Calculated properties

At the DD-r²SCAN level, Sc on Hf's site next to Ta on Hf's site in HfO2 (Pca21) (in its lowest form at each charge) (remark: not checked against measurements) shows a transition level above valence band (+1/0) of 1.02 eV, a pressure coefficient of the transition level's height above the valence band (+1/0) of -2 meV/GPa and a pressure coefficient of the transition level's depth below the conduction band (+1/0) of 14 meV/GPa. At the r²SCAN with HSE06 band edges level, manganese at an interstitial site (Mnᵢ) in zinc-blende BP (F-43m, no. 216) (remark: a lower state may be missing; less sure for a partly filled d or f shell) shows a transition level above valence band (+1/0) of 0.84 eV, a transition level below conduction band (+1/0) of 1.12 eV, a transition level above valence band (0/-1) of 1.50 eV and a transition level below conduction band (0/-1) of 0.46 eV. At the DD-r²SCAN level, aluminum incorporated on the titanium sublattice (Al_Ti) in tetragonal SrTiO₃ (overall spin moment 2 μB when the defect charge is +1, 1 μB when it is 0) (remark: one charge is never the lowest (negative U); depends on the cell's size; the host itself traps this carrier about as well; may include a distortion of the host itself) shows a transition level above valence band (+1/0) of 0.58 eV and a transition level below conduction band (+1/0) of 3.17 eV. According to hybrid DFT (HSE06), the gallium-titanium pair (Ga_Hf–Ti_Hf) in ordered Hf₀.₅Zr₀.₅O₂ (Pc, no. 7) (ordered alloy, lowest-energy configuration for each charge state) (remark: the pair may not be bound; its two charges lie on unlike sites or axes; not checked against measurements) has a transition level above valence band (-1/-2) of 3.98 eV, a pressure coefficient of the transition level's height above the valence band (-1/-2) of 14 meV/GPa and a pressure coefficient of the transition level's depth below the conduction band (-1/-2) of -3 meV/GPa.